First-principles data

methylated amorphous SiO2 (a model of SiOCH), with 2.8 Si-CH3 and 1.4 OH per nm², carrying the product of O-H* + Mo(cht)(CO)3 → O-Mo(CO)3(cht·H)*, reaction Mo(CO)3(cht·H)* + H2 → MoH(CO)3(cht·H)* + H* (with that H on an atom that held the fragment), 1.45 nm² cell, gas at 10 Pa by transition-state theory on optB88-vdW//r²SCAN+rVV10 (remark: not checked against measurements; a by-product's leaving isn't counted; a higher saddle may lie on the way; a product has no bond to the surface, and might desorb; one patch of a glass that a learned potential made; other bonds change too; the precursor's own reaction is doubtful; the product can fall back, so it assumes a further step that takes 1 s; the slab may have a lower form; with estimated vibrations) → log10 of the net rate per site in s⁻¹, ignoring competing reactions (150 °C) -16.3, log10 of the net rate per site in s⁻¹, ignoring competing reactions (250 °C) -15.5, log10 of the net rate per site in s⁻¹, ignoring competing reactions (350 °C) -14.9, log10 of the net rate per site in s⁻¹, ignoring competing reactions (450 °C) -14.5
amorphous HfO2 with 6.7×10¹⁴ OH/cm², reaction O-H* + Hf(NMe2)4 → O-Hf(NMe2)3* + HNMe2 (Hf(NMe2)4 = tetrakis(dimethylamido)hafnium) at a full inhibitor layer of pyrrole (bound by pyrrole + OH* → C4H4N* + H2O; 3.3 per nm²), less one molecule per cell,, 1.19 nm² cell, gas at 10 Pa by transition-state theory on optB88-vdW//r²SCAN+rVV10 (remark: not checked against measurements; one patch of a glass that a learned potential made; the top may be a constrained point on the way into the layer; with estimated vibrations) → Arrhenius activation energy of the reaction from the adsorbed state (250 °C) 0.26 eV, log10 of the rate constant of the reaction from the adsorbed state in s⁻¹ (250 °C) 6.4, log10 of the reverse rate constant in s⁻¹ (250 °C) 1.6, log10 of the reaction probability per collision (250 °C) -0.4
clean W(110), triisobutylaluminium adsorbed on a full inhibitor layer of butanethiol (bound by BuSH → C4H9S* + ½ H2; 6.1 per nm²), 1.48 nm² cell by optB88-vdW//r²SCAN+rVV10 (remark: not checked against measurements) → molecular adsorption energy (negative if bound) -0.77 eV
bare Cu(111), reaction HfCp2Me2 → C12H15Hf* + H* (by C-H scission; HfCp2Me2 = bis(cyclopentadienyl)dimethylhafnium), 0.88 nm² cell by r²SCAN+rVV10 → zero-point correction to the transition-state energy (relative to the separated reactants) -0.23 eV